First-principles data

r²SCAN run on one added water molecule (whole or as two hydroxyls) in amorphous InGaZnO4 (cooled at 3 K/ps), charge 0, as two hydroxyls, with O bonded to Zn at 1.94 Å, Zn at 2.10 Å, In at 2.24 Å, and O bonded to Zn at 2.13 Å, In at 2.23 Å, In at 2.26 Å (remark: a learned potential made the glass) finished: highest harmonic wavenumber of the defect with the host atoms frozen = 3580 cm-1, average partial charge of that oxygen from Bader analysis = -1.27 e
r²SCAN run on nitrogen-on-oxygen substitutional defect in amorphous indium-gallium-zinc oxide (In:Ga:Zn molar ratio of 1:2:1), charge -1, as a nitride ion, with N bonded to Zn at 1.88 Å, Zn at 1.89 Å, Ga at 1.93 Å, Zn at 1.94 Å (remark: a learned potential made the glass) finished: highest harmonic wavenumber of the defect with the host atoms frozen = 681 cm-1, q_Bader of that N = -1.55 e
r²SCAN run on F on O's site in amorphous In-Ga-Zn oxide (In:Ga:Zn = 2:1:3), charge +1, as a fluoride ion, with F bonded to Zn at 2.09 Å, In at 2.29 Å, In at 2.31 Å (remark: a learned potential made the glass) finished: highest harmonic wavenumber of the defect with the host atoms frozen = 293 cm-1, q_Bader of that F = -0.80 e
r²SCAN run on one added water molecule (whole or as two hydroxyls) in amorphous In-Zn oxide (In:Zn = 1:2), charge 0, as two hydroxyls, with O bonded to Zn at 1.95 Å, In at 2.19 Å, Zn at 2.29 Å, and O bonded to Zn at 1.96 Å, Zn at 1.98 Å, Zn at 2.46 Å (remark: a learned potential made the glass) finished: highest harmonic wavenumber of the defect with the host atoms frozen = 3449 cm-1, average partial charge of that oxygen from Bader analysis = -1.29 e
r²SCAN run on water molecule taken up intact or as two OH groups by an amorphous oxide of indium, gallium and zinc in the atomic ratio 3:1:1, charge 0, as two hydroxyls, with O bonded to In at 2.18 Å, In at 2.25 Å, In at 2.27 Å, and O bonded to In at 2.20 Å, In at 2.21 Å (remark: a learned potential made the glass) finished: highest harmonic wavenumber of the defect with the host atoms frozen = 3748 cm-1, average partial charge of that oxygen from Bader analysis = -1.25 e
r²SCAN run on water molecule taken up intact or as two OH groups by an amorphous oxide of indium, gallium and zinc in the atomic ratio 2:1:1, charge 0, as a whole molecule, with O bonded to Zn at 2.11 Å (remark: a learned potential made the glass) finished: highest harmonic wavenumber of the defect with the host atoms frozen = 3300 cm-1, q_Bader of that O = -1.27 e
r²SCAN run on Cl_i in a-In-Ga-Zn-O (In:Ga:Zn = 10:1:1), charge -1, as a chloride ion, with Cl bonded to In at 2.68 Å, In at 2.75 Å, In at 2.82 Å (remark: a learned potential made the glass) finished: highest harmonic wavenumber of the defect with the host atoms frozen = 216 cm-1, q_Bader of that Cl = -0.70 e
r²SCAN run on O interstitial defect in amorphous In2O3, charge -2, as an oxide ion, with O bonded to In at 2.06 Å, In at 2.20 Å, In at 2.27 Å, In at 2.45 Å (remark: a learned potential made the glass) finished: highest harmonic wavenumber of the defect with the host atoms frozen = 557 cm-1, q_Bader of that O = -1.31 e